Calculated properties

We ran r2SCAN meta-GGA on VNiPt (space group Pmmn) and found that its unscreened Drude plasma energy is 4.91 eV, its lowest of the three principal unscreened plasma energies is 1.96 eV, its lowest bulk plasmon energy is 12.98 eV, its solar absorptance αs (opaque) is 37 %, its visible light transmission (VLT) through a 10 nm film is 10 % and its spectral width of the indefinite-permittivity range is 0.00 eV.